Computed values

Crystal; Space group; System; Functional; Remark; Result
HfO2; Pca21; Li on Hf's site; r2SCAN; this charge state isn't settled; "d_min(Li–O), q = +1 1.93 Å; Δr(Li) from the lattice site, q = +1 0.52 Å"
cubic Y₂O₃; Ia3̄, no. 206; Li substitutional on Y (LiY), lattice site of multiplicity 8 and Wyckoff letter a, bonded to 6 O, bond lengths averaging 2.28 Å; DD-RSH-CAM; this charge state isn't settled; "d_min(Li–O), q = -1 2.05 Å; Δr(Li) from the lattice site, q = -1 0.53 Å; d_min(Li–O), q = -2 2.15 Å; Δr(Li) from the lattice site, q = -2 0.35 Å"
rutile TiO₂; -; Li substitutional on Ti (LiTi); DD-RSH-CAM; this charge state isn't settled; "d_min(Li–O), q = +1 1.84 Å; Δr(Li) from the lattice site, q = +1 0.36 Å; d_min(Li–O), q = 0 1.83 Å; Δr(Li) from the lattice site, q = 0 0.43 Å; d_min(Li–O), q = -3 2.09 Å; Δr(Li) from the lattice site, q = -3 0.01 Å"
ZnInGaO₄ (zinc indium gallium oxide); R3m, no. 160; interstitial Li atom (Liᵢ); DD-RSH-CAM; -; d_min(Li–O), q = +1 1.94 Å